HCOOH adsorbed on α-cristobalite SiO2(101) with 4.9 single silanols per nm², coverage 0.61 per nm², intact / r2SCAN+rVV10 / distortion energy of the surface on adsorption: 0.26 eV / adsorbate contribution to the deformation energy: 0.09 eV / adsorbate-surface interaction energy E_int at the adsorbed geometry: -1.21 eV / non-local van der Waals contribution to the adsorption energy: -0.13 eV / change in zero-point energy upon adsorption: 0.05 eV / maximum harmonic frequency of the adsorbate: 3080 cm^-1
C2H2 adsorbed on silicon (100)-(2×1) with one OH and one H on every dimer, the OH groups lined up on the same side of the row, associative (non-dissociative) adsorption at 0.85 nm⁻² / r2SCAN+rVV10 (remark: at best metastable, as a reacted form is lower in r2SCAN+rVV10) / distortion energy of the surface on adsorption: 0.05 eV / adsorbate contribution to the deformation energy: 0.00 eV / adsorbate-surface interaction energy E_int at the adsorbed geometry: -0.40 eV / non-local van der Waals contribution to the adsorption energy: -0.11 eV / change in zero-point energy upon adsorption: 0.03 eV / maximum harmonic frequency of the adsorbate: 3473 cm^-1
tBuOH adsorbed on bare α-Al2O3(0001), associative (non-dissociative) adsorption at 0.73 nm⁻² / r2SCAN+rVV10 / distortion energy of the surface on adsorption: 0.32 eV / adsorbate contribution to the deformation energy: 0.07 eV / adsorbate-surface interaction energy E_int at the adsorbed geometry: -2.27 eV / non-local van der Waals contribution to the adsorption energy: -0.31 eV